Simulation summary

gas-phase dissociation TeMe(NiPr2) → Te(NiPr2) + CH3 by r2SCAN-D4//ωB97X-D3(BJ) (remark: not checked against measurements) => dissociation energy at 0 K 1.77 eV
gas-phase dissociation SeMe(tBu) → SeMe + tBu by r2SCAN-D4//ωB97X-D3(BJ) (remark: not checked against measurements) => dissociation energy at 0 K 2.21 eV
the gas-phase dissociation SiCl2(NEt2) → SiCl(NEt2) + Cl by CCSD(T)//ωB97X-D3(BJ) (remark: not checked against measurements) => dissociation energy at 0 K 2.62 eV
gas-phase dissociation MnCp(CO)2(NCMe) → Mn(CO)2(NCMe) + Cp, NCMe: acetonitrile by r2SCAN-D4//ωB97X-D3(BJ) (remark: not checked against measurements; the double hybrid and the other functionals disagree) => dissociation energy at 0 K 4.08 eV
the gas-phase dissociation Te(tBu)Cl → TeCl + tBu by B2GP-PLYP-D3(BJ)//ωB97X-D3(BJ) (remark: not checked against measurements) => dissociation energy at 0 K 2.09 eV
the gas-phase dissociation Co(MeCp)(chd) → Co(MeCp) + chd, chd: 1,3-cyclohexadiene by ωB97M-V//ωB97X-D3(BJ) (remark: not checked against measurements) => dissociation energy at 0 K 2.34 eV
WOCl4(thf) → WOCl4 + thf in the gas phase, thf: tetrahydrofuran by B2GP-PLYP-D3(BJ)//ωB97X-D3(BJ) (remark: not checked against measurements) => dissociation energy at 0 K 1.02 eV
de-allylation of Mo(allyl)(CO)2 to Mo(CO)2 in the gas phase, with release of allyl by CCSD(T)//ωB97X-D3(BJ) (remark: not checked against measurements; some of this molecule's thresholds have a large triples correction; a ground state's spin is unsure) => dissociation energy at 0 K 3.09 eV